{"formula": "low-cristobalite SiO₂(101) with surface fluorine at an areal density of 4.9 nm⁻²", "case": "Si atom (bonded to N and 3 C) of intact adsorbed SiMe3(NMe2), adsorbed at a surface density of 0.61 × 10¹⁴ per cm²", "xc": "HSE06 ΔSCF on r2SCAN+rVV10 geometries", "remark": "its lab check passed, but had no case like this", "Si 2p3/2 binding energy (referenced to the vacuum level of the adsorbate-free surface, calibrated to one measured line) [eV]": 107.21, "binding energy offset of the silicon 2p3/2 photoemission peak from the substrate's own peak [eV]": -2.63}
{"formula": "Si(100)-(2×1) with every dimer capped by one NH₂ and one H, the NH₂ groups aligned on one side of the row", "case": "surface Si atom (bonded to N and 2 Si, and to O of the adsorbate; 1.5 Å below the adsorbate-free surface's top heavy atom) beside reacted acetylacetone (enol) (inserted into a surface Si-Si bond), adsorbed at a surface density of 0.85 × 10¹⁴ per cm²", "xc": "HSE06 ΔSCF on r2SCAN+rVV10 geometries", "remark": "other products may be lower", "Si 2p3/2 binding energy (referenced to the vacuum level of the adsorbate-free surface, calibrated to one measured line) [eV]": 104.83, "binding energy offset of the silicon 2p3/2 photoemission peak from the substrate's own peak [eV]": 1.47}